{"compound": "wurtzite-structure ZnO with 4.17% cation-site occupancy by cerium and 4.17% charge-compensating metal-site vacancies", "system": "σ = 0, single SQS configuration, Zn₄₄Ce₂O₄₈", "method": "PBEsol", "remark": "not checked against measurements", "basal-plane static dielectric constant at fixed strain": 11.35, "static dielectric tensor component ε_33 at fixed strain": 12.15}